Crystal, Symmetry, Theory, Drude plasma frequency [eV], rms band velocity at the Fermi level [×10⁵ m/s], Product of electrical resistivity ρ and carrier mean free path λ [×10⁻¹⁶ Ω m²], Lowest plasma frequency ω_p [eV], Largest principal plasma frequency [eV], Electrical resistivity times electron mean free path (ρ·λ) for transport along the best axis [×10⁻¹⁶ Ω m²]
calcium magnesium platinum germanide (Ca2MgPt2Ge3), Cm, r2SCAN, 3.77, 5.71, 21.2, 2.85, 4.76, 13.5